Simulation summary

[transition-state theory on rev-vdW-DF2//r2SCAN+rVV10] dried a-SiO2 with strained, exposed Si sites and 1.4 free OH/nm², reaction O-H* + Hf(NMe2)4 → O-Hf(NMe2)3* + HNMe2 (Hf(NMe2)4 = tetrakis(dimethylamido)hafnium) at a full inhibitor layer of butanethiol (bound by BuSH → C4H9S* + H*; 0.7 per nm²), in-plane cell area 1.45 nm², pressure of the gas 10 Pa (remark: not checked against measurements; from a constrained structure, not a true saddle; one patch of a glass that a learned potential made; the slab has a lower form; with estimated vibrations): Arrhenius activation energy at 250 °C, relative to the adsorbed state = 0.94 eV, lg(k/s⁻¹) for the reaction starting from the adsorbed state, 250 °C = 4.0, common logarithm of the rate coefficient for the reverse process (per second) at 250 °C = 2.1, log10 of the probability of reaction per gas-surface collision at 250 °C = -4.3